calcium tantalum platinum germanide Ca2TaPt3Ge4 in #115, neutral Pt vacancy (VPt) (5-fold site), 30-atom cell, from the pure elements; r2SCAN+SOC; ΔEf: 1.79 eV
lead zinc sulfide Pb3Zn2S5 in #8, neutral S antisite on the Pb site (SPb) (site 3 of 3), 30-atom cell, from the pure elements; GGA-PBEsol; ΔEf: 2.06 eV